[r²SCAN+rVV10] TlSbP2Se6 (P21): lowest optical phonon frequency at Γ = 32 cm-1, highest optical phonon frequency for q → 0 including the nonanalytic term = 514 cm-1, mean polar phonon frequency = 55 cm-1
[r²SCAN+D4] CeBiO3(IO3) (Pca21): lowest optical phonon frequency at Γ = 40 cm-1, highest optical phonon frequency for q → 0 including the nonanalytic term = 780 cm-1, smallest eigenvalue of the total (electronic + ionic) static dielectric tensor = 19.84
[r²SCAN+rVV10] NaMgCl3 (R3c): lowest optical phonon frequency at Γ = 92 cm-1, highest optical phonon frequency for q → 0 including the nonanalytic term = 353 cm-1, mean polar phonon frequency = 170 cm-1
[r²SCAN+rVV10] α-GeSe: lowest optical phonon frequency at Γ = 41 cm-1, highest optical phonon frequency for q → 0 including the nonanalytic term = 232 cm-1
[r²SCAN+rVV10] RaHfS3 (I4/mcm): lowest optical phonon frequency at Γ = 40 cm-1, highest optical phonon frequency for q → 0 including the nonanalytic term = 450 cm-1, mean polar phonon frequency = 86 cm-1
[r²SCAN+rVV10] zincblende CuCl (F-43m): lowest optical phonon frequency at Γ = 167 cm-1, highest optical phonon frequency for q → 0 including the nonanalytic term = 202 cm-1, mean polar phonon frequency = 167 cm-1
[r²SCAN+rVV10] TlTaBr5Cl3 (P-1): lowest optical phonon frequency at Γ = 15 cm-1, highest optical phonon frequency for q → 0 including the nonanalytic term = 366 cm-1
[DFT-PBEsol] LaPt2Cd2 (I4/mmm): lowest optical phonon frequency at Γ = 65 cm-1, ω_max(Γ) without LO-TO splitting = 162 cm-1, frequency of La vibrating in phase with its periodic images = 78 cm-1
[r²SCAN+rVV10] SiO2 (I-42d): lowest optical phonon frequency at Γ = 158 cm-1, highest optical phonon frequency for q → 0 including the nonanalytic term = 1229 cm-1
[r²SCAN+rVV10] LiBeF3 (R-3): lowest optical phonon frequency at Γ = 79 cm-1, highest optical phonon frequency for q → 0 including the nonanalytic term = 996 cm-1
[r²SCAN+rVV10] CsLuS2 (R-3m): lowest optical phonon frequency at Γ = 59 cm-1, highest phonon frequency = 297 cm-1
[r²SCAN+rVV10] LaBiO2Te (I41/amd): lowest optical phonon frequency at Γ = 33 cm-1, highest optical phonon frequency for q → 0 including the nonanalytic term = 504 cm-1, mean polar phonon frequency = 76 cm-1
[r²SCAN+rVV10] Li2SeI6 (C2/m): lowest optical phonon frequency at Γ = 24 cm-1, highest optical phonon frequency for q → 0 including the nonanalytic term = 327 cm-1
[r²SCAN+rVV10] ZnIn2Se4 (I-4): lowest optical phonon frequency at Γ = 67 cm-1, highest phonon frequency = 239 cm-1
[r²SCAN+rVV10] Pb3IBrF4 (I4mm): lowest optical phonon frequency at Γ = 30 cm-1, highest optical phonon frequency for q → 0 including the nonanalytic term = 340 cm-1, smallest eigenvalue of the total (electronic + ionic) static dielectric tensor = 16.19
[DFT-r2SCAN] LuN6 (P63/m): lowest optical phonon frequency at Γ = 81 cm-1, ω_max(Γ) without LO-TO splitting = 2037 cm-1
[DFT-PBEsol] LiV3Au2H4 (P4/mmm): lowest optical phonon frequency at Γ = 62 cm-1, ω_max(Γ) without LO-TO splitting = 1457 cm-1, frequency of H vibrating in phase with its periodic images = 1342 cm-1
[r²SCAN+rVV10] Tl3InCl4 (Im-3m): lowest optical phonon frequency at Γ = -31 cm-1, highest optical phonon frequency for q → 0 including the nonanalytic term = 169 cm-1
[r²SCAN+rVV10] BaZn2Cl6 (P2): lowest optical phonon frequency at Γ = 60 cm-1, highest optical phonon frequency for q → 0 including the nonanalytic term = 335 cm-1, mean polar phonon frequency = 104 cm-1
[r²SCAN+D4] LuOAt (C2/m): lowest optical phonon frequency at Γ = 16 cm-1, highest optical phonon frequency for q → 0 including the nonanalytic term = 552 cm-1
[r²SCAN+rVV10] SrGeP2S6 (P21): lowest optical phonon frequency at Γ = 56 cm-1, highest optical phonon frequency for q → 0 including the nonanalytic term = 653 cm-1, smallest eigenvalue of the total (electronic + ionic) static dielectric tensor = 9.54
[r²SCAN+D4] HgI2-type ZnCl2: lowest optical phonon frequency at Γ = 36 cm-1, highest optical phonon frequency for q → 0 including the nonanalytic term = 317 cm-1, smallest eigenvalue of the total (electronic + ionic) static dielectric tensor = 3.41
[DFT-r2SCAN] RhH2 (P63mc): lowest optical phonon frequency at Γ = 56 cm-1, ω_max(Γ) without LO-TO splitting = 1229 cm-1
[r²SCAN+rVV10] K2CuBAs2 (C2/m): lowest optical phonon frequency at Γ = -26 cm-1, highest optical phonon frequency for q → 0 including the nonanalytic term = 1020 cm-1